Computed values

* CaLuPt intermetallic in #139: r²SCAN magnetization M 0.0 μ_B/atom
* NbIrSn intermetallic in #216: r²SCAN magnetization M 0.0 μ_B/atom
* Zr3Tl2N2 in P63mc: r2SCAN+rVV10 magnetization M 0.0 μ_B/atom
* NASICON-type LiTi2(PO4)3: r²SCAN magnetization M 0.0 μ_B/atom
* CdAs2H6I2 in #12: r2SCAN+rVV10 magnetization M 0.0 μ_B/atom
* NaInSi2O6 in C2/c: r²SCAN magnetization M 0.0 μ_B/atom
* LuNiSi (lutetium nickel silicide) in #62: r²SCAN magnetization M 0.0 μ_B/atom
* Ba2HgTeO6 in #148: r2SCAN+rVV10 magnetization M 0.0 μ_B/atom
* La2InGe2 in P4/mbm: r2SCAN+rVV10 magnetization M 0.0 μ_B/atom
* Na3BaLaO4 (sodium barium lanthanum oxide) in #12: r²SCAN magnetization M 0.0 μ_B/atom
* ScOI in #129: r2SCAN+D4 magnetization M 0.0 μ_B/atom
* ilmenite-type NaMgCl3: r2SCAN+rVV10 magnetization M 0.0 μ_B/atom
* Mn5Fe13Ga7Ge3 (manganese iron gallium germanide) in #25: r²SCAN magnetization M 1.7 μ_B/atom
* La4NiBe intermetallic in #38: r²SCAN magnetization M 0.1 μ_B/atom
* C54 TiSi2: r²SCAN magnetization M 0.0 μ_B/atom
* RaPaN2 (radium protactinium nitride) in #166: r²SCAN magnetization M 0.0 μ_B/atom
* HeTi8C4 in #166: r²SCAN magnetization M 0.0 μ_B/atom
* AlOBr in Pmmn: r2SCAN+rVV10 magnetization M 0.0 μ_B/atom
* Sr2AlSbO6 in #225: r²SCAN magnetization M 0.0 μ_B/atom
* Ti2Hg2O in P-3m1: r²SCAN magnetization M 0.0 μ_B/atom
* DyPt2Ge2 (dysprosium platinum germanide) in #129: r²SCAN (remark: 4f moments left out) magnetization M 0.0 μ_B/atom
* LiNbO3-type MgTiO3: r²SCAN magnetization M 0.0 μ_B/atom
* YRu intermetallic in #221: GGA-PBE magnetization M 0.0 μ_B/atom
* beta-ZrNiH in #63: r2SCAN+rVV10 magnetization M 0.0 μ_B/atom
* La5Sb3Br in #193: r2SCAN+rVV10 magnetization M 0.0 μ_B/atom
* KPmF4 in P4/mmm: r²SCAN (remark: 4f moments left out) magnetization M 0.0 μ_B/atom
* ZrNb in Pm-3m: r²SCAN magnetization M 0.0 μ_B/atom
* PbAlF5 (lead aluminum fluoride) in #15: r²SCAN magnetization M 0.0 μ_B/atom
* MoS3 (molybdenum sulfide) in #11: r2SCAN+rVV10 magnetization M 0.0 μ_B/atom
* In2BP3O12 in P63/m: r²SCAN magnetization M 0.0 μ_B/atom
* Rh14Cu6Sn9 in C2/m: GGA-PBEsol magnetization M 0.0 μ_B/atom
* NdMgSnSb (neodymium magnesium tin antimonide) in #129: r²SCAN (remark: 4f moments left out) magnetization M 0.0 μ_B/atom